Compound, Case, Method, Result
"hydroxylated In2O3 (bixbyite) (111), 3.4 bridging OH/nm^2", "reaction O-H* + ZrCp(NMe2)3 → O-Zr(C5H5)(NMe2)2* + HNMe2 (first ligand exchange), 1.78 nm² cell", r2SCAN+rVV10, formed Zr-O bond length in the final state (FS) 2.01 angstrom
low-cristobalite SiO2(101) carrying 4.9 single (Q³) SiOH groups per 100 Å², "reaction Zn-O-H* + Zr(NMe2)4 → Zn-O-Zr(NMe2)3* + HNMe2 (next cycle's ligand exchange; following O-H* + ZnMe2 → O-ZnMe* + CH4 and then O-ZnMe* + H2O → O-Zn(OH)* + CH4; the grafted Zn is bonded to one O and one OH of the surface), 1.63 nm² cell", r2SCAN+rVV10, equilibrium length of the product's newly created Zr-O bond 1.90 angstrom